Simulation summary

H_i in the interfacial region of GeO2 on Ge(111), within amorphous GeO2, 5.8 Å off interface 1, attached to 1 O in charge state q = +1, to 1 O in charge state q = -1; HISS (remark: one site in one model; one charge is only metastable; includes a wider rearrangement of the stack; the H stays a proton, with its electrons on the stack's own atoms; its depth differs with its charge; the same calculation in HSE06 missed its lab check); Fermi energy relative to the Ge VBM at which charge states +1 and 0 are equally stable: 1.53 eV; Fermi energy relative to the Ge VBM at which charge states +1 and -1 are equally stable: 1.08 eV